Computed values

Na3Ba3AsSb2 [P-62m], (10-10) surface, 21.6 Å film; HSE; theoretical band gap 1.0 eV
AsGa₆N₃P₂ [No. 21], point defect Se_P, 1-in-4 replacement; vdW-DF3-opt1; substitution energy 0.5 eV
enargite-type copper selenophosphate, point defect Ti_Cu (site 1 of 2), 1-in-12 replacement; r²SCAN; lattice constant a 7.726 Å; lattice constant b 6.643 Å; lattice constant c 6.546 Å; mean distance from the doped site to its 4 nearest neighbours 2.423 Å; change in volume per atom 2.950 %
Li₄Nb₄OS₇ [No. 8]; MACE-MPA-0+D3(BJ) (machine-learned potential); highest zone-centre vibration of the computed cell 442.5 cm⁻¹; energy of mixing from LiNbO2 and LiNbS2 in the P63/mmc structure 72.94 meV/atom
Pt-Pd-Sn compound PtPd₈Sn₂, thin (001)-oriented layer, film thickness ~12 Å, plane indexed on the ordered lattice, Au replacing the outermost Pd atoms; GGA-PBEsol (remark: doubtful); density of states within about 0.2 eV of the Fermi level 0.575 states/eV per atom
silver copper vanadium oxide AgCu₃V₄O₁₂ [No. 204], point defect Vac_O⁰, supercell of 40 atoms; HSE; net spin moment of the cell 2 μB; largest spin moment on one atom 0.856 μB
As₃In₄P [No. 166], (112̄0) face, 4.0 Å thick layer; GGA-PBEsol; work function 4.7 eV
Nb-Mo-Pt compound NbMoPt₄ [No. 47], (110) face, 6.8 Å thick layer; r²SCAN; theoretical band gap 0.0 eV
platinum zinc silicide Pt₇ZnSi₂ [No. 139], (100) face, 3.9 Å thick layer; r²SCAN; theoretical band gap 0.0 eV
zirconium aluminum antimonide Zr₅AlSb₃ [No. 193], point defect Si_Al, 1-in-4 replacement; MACE-MPA-0 (machine-learned potential); substitution energy -1.0 eV
Ge₂HfO₈Sn [No. 65]; HSE; volume 11 Å³ per atom
platinum aluminum germanide PtAl₄Ge [No. 123]; PET-MAD-S 1.6 (machine-learned potential); volume 18 Å³ per atom